cubic double perovskite Sr2MnMoO6: theory against experiment

Lattice constant a: measured: 8.006 Å (rock-salt-ordered double perovskite); 7.98 Å ((NH4)3FeF6 type) | calculated: r2SCAN 7.927 Å
Density: measured: 5.516 g/cm³ ((NH4)3FeF6 type, X-ray density) | calculated: HSE06 5.46 g/cm³; r²SCAN+U 5.41 g/cm³; r2SCAN 5.628 g/cm³